Q: What does HSE06 hybrid DFT give for Pd_S defect in a free-standing 2H-WS2 monolayer (remark: a hybrid suits the metal reservoir poorly; not checked against measurements)?
A: The formation energy when neutral (from fcc Pd and α-S) is 2.47 eV.

Q: What does B2GP-PLYP-D3(BJ)//ωB97X-D3(BJ) give for the gas-phase dissociative ionization e⁻ + PCl2(OiPr) → PCl(OiPr)⁺ + Cl + 2 e⁻ (remark: not checked against measurements)?
A: The thermochemical threshold energy at 0 K is 10.67 eV.

Task: estimate the r2SCAN+rVV10 result for aniline adsorbed on clean (0001) facet of Co (0.84 nm² supercell).
Answer: molecular adsorption energy (negative if bound) -2.09 eV

Task: estimate the r2SCAN+rVV10 result for OH/(2×1)-O/W(110) with half a monolayer of threefold-site O (0.88 intact molecules per nm²).
Answer: shortest bond from adsorbate O to surface W 2.10 Å and largest change in O-H bond length on adsorption -0.004 Å

Q: What does HSE06 hybrid DFT give for La_C in C [Fd-3m] (remark: a charge may not be stable; not checked against measurements)?
A: The highest stable charge is 2 e.

Task: estimate the RPBE ΔSCF on r2SCAN+rVV10 geometries result for a Ga atom (bonded to C, and to 3 Cu of the surface) of intact adsorbed GaMe on uncovered (111) face of copper (areal coverage of 1.14 per square nanometer) (remark: its lab check passed, but had no case like this; its calibration, in a metal, may not carry over).
Answer: core-level Ga 2p3/2 binding energy (from the Fermi level, calibrated to one measured line) 1116.57 eV

Q: What does RPBE on r2SCAN geometries give for Co_N in Ta4N5 [I4/m] (most favorable crystallographically distinct site, rich conditions limited only by the pure elements or spontaneous vacancies, no other intermetallics or compounds included) (remark: not checked against measurements)?
A: The solution energy (Ta-rich, Co from bulk Co) is 1.18 eV and the solution energy (N-rich, Co from bulk Co) is 2.60 eV.

Task: estimate the ωB97M-V/SMD//B3LYP-D4 with no outer waters result for the aqueous conversion of [AlCl2(OH)(H2O)3] (octahedral, singlet) to [AlCl2(OH)(H2O)] (tetrahedral, singlet) (atom balance closed with H2O(liq)) (remark: not checked against measurements).
Answer: standard Gibbs energy change at 25 °C -1.9 kJ/mol

Task: estimate the HSE06 on r2SCAN geometries result for an O atom (bonded to 3 Ga; 2.50 Å from the defect) at an O vacancy holding one H (charge -1; as H on metal; the missing O was bonded to 3 Ga; nearest metals Ga at 1.8 Å, Ga at 1.9 Å, Ga at 2.3 Å, Zn at 3.1 Å and Zn at 3.2 Å) in amorphous gallium zinc oxide with an atomic Ga:Zn ratio of 1:1 (remark: such values missed their lab check; a learned potential made the glass; metals trap two of the electrons, and in HSE06 such forms are almost never as stable as charge +1).
Answer: quadrupole coupling C_Q of ¹⁷O 5.35 MHz

Q: What does r2SCAN on HSE06 geometries give for Va_O in monoclinic ZrO2 [P2_1/c] (charge -1, spin 1/2, on the O site with 4 Zr at a mean 2.21 Å, about C1 symmetry, nucleus: Zr with 6 O at 2.10 to 2.29 Å, with the most spin) (remark: hardly checked against measurements for such a metal; the orbital term is left out, and may be large; the isotropic part lacks core polarization; in a test radical the isotropic part was over 25% off the all-electron value)?
A: The axial ⁹¹Zr hyperfine coupling b (A∥ = a + 2b) is -7.61 MHz.

Q: What does transition-state theory on optB88-vdW//r2SCAN+rVV10 give for the reaction Mo(NMe2)3* + H2 → MoH(NMe2)2* + HNMe2 on amorphous Al2O3 with 7.2 OH per nm², carrying the product of O-H* + Mo(NMe2)4 → O-Mo(NMe2)3* + HNMe2 (1.11 nm² cell, gas at 10 Pa) (remark: not checked against measurements; a spin crossing wasn't calculated; a structure isn't fully relaxed; its electronic state is in doubt; one patch of a glass that a learned potential made; the path was followed in a higher electronic state; the precursor's own reaction is doubtful; the slab has a lower form)?
A: The Arrhenius activation energy of the reaction from the adsorbed state (250 °C) is 0.58 eV and the log10 of the rate constant of the reaction from the adsorbed state in s⁻¹ (250 °C) is 6.0.

Q: What does RPBE//r2SCAN+rVV10 give for a neutral Mg atom on Ga's site in H-covered GaN(0001) (H on three top atoms in four, 1.05 nm² cell) (remark: r2SCAN+rVV10 missed its lab check; the polar slab has an unscreened field)?
A: The segregation energy from the fifth atomic layer to the top atomic layer (a threefold site) (negative if favourable) is -0.24 eV and the segregation energy from the fifth atomic layer to the third atomic layer (negative if favourable) is -0.01 eV.